[PBEsol] trisilver tetroxide, thin film exposing the (010) face, roughly 9 Å in thickness, outermost O sites occupied by S: mean distance to the nearest neighbour = 2.066 Å, height between the outermost atoms = 8.678 Å, distance from a replaced site to the nearest atom of the rest of the film = 2.282 Å
[r²SCAN] GaAu₂MgBa [I4̄m2, tetragonal], (100) facet, 6.6 Å thick film: mean distance to the nearest neighbour = 2.803 Å, distance between the film's outermost nuclei = 4.363 Å, shortest distance between two atoms = 2.628 Å
[PBEsol] VCo, thin film exposing the (110) face, roughly 10 Å in thickness, outermost Co sites occupied by Ru: mean distance to the nearest neighbour = 2.459 Å, height between the outermost atoms = 8.412 Å, distance from a replaced site to the nearest atom of the rest of the film = 2.433 Å
[HSE06] AlInAsSb [Pmn2₁, orthorhombic], (100) facet, 6.5 Å thick film: mean distance to the nearest neighbour = 2.540 Å, distance between the film's outermost nuclei = 4.830 Å, shortest distance between two atoms = 2.405 Å
[r²SCAN] Y₃Te₂S₂ [C2/m, monoclinic], (001) facet, 21.5 Å thick film: mean distance to the nearest neighbour = 2.833 Å, distance between the film's outermost nuclei = 20.25 Å, shortest distance between two atoms = 2.676 Å
[r²SCAN] SrKSb [P6₃/mmc, hexagonal], (101̄0) facet, 10.0 Å thick film: mean distance to the nearest neighbour = 3.269 Å, distance between the film's outermost nuclei = 8.435 Å, shortest distance between two atoms = 3.238 Å
[r²SCAN] Zn₂Au₃Ti [P4/mmm, tetragonal], (110) facet, 10.8 Å thick film: mean distance to the nearest neighbour = 2.703 Å, distance between the film's outermost nuclei = 8.845 Å, shortest distance between two atoms = 2.662 Å
[r²SCAN] AlAuS₂ [P2/c, monoclinic], (010) facet, 3.5 Å thick film: mean distance to the nearest neighbour = 2.295 Å, distance between the film's outermost nuclei = 2.083 Å, shortest distance between two atoms = 2.267 Å
[r²SCAN] NbRuO₄ [I4₁md, tetragonal], (110) facet, 4.8 Å thick film: mean distance to the nearest neighbour = 1.903 Å, distance between the film's outermost nuclei = 4.397 Å, shortest distance between two atoms = 1.808 Å
[r²SCAN] AlV₃ [P4/mmm, tetragonal], (110) facet, 8.6 Å thick film: mean distance to the nearest neighbour = 2.503 Å, distance between the film's outermost nuclei = 6.773 Å, shortest distance between two atoms = 2.406 Å
[r²SCAN] GaSc₃O [P6₃/mmc, hexagonal], (101̄0) facet, 10.5 Å thick film: mean distance to the nearest neighbour = 2.354 Å, distance between the film's outermost nuclei = 8.920 Å, shortest distance between two atoms = 2.195 Å
[r2SCAN+D3(BJ)] Hf2ZrTaSe8 [Pm], sheet, 1 layer: mean distance to the nearest neighbour = 2.635 Å, height between the outermost atoms = 3.206 Å, lattice constant a = 3.687 Å, lattice constant b = 12.81 Å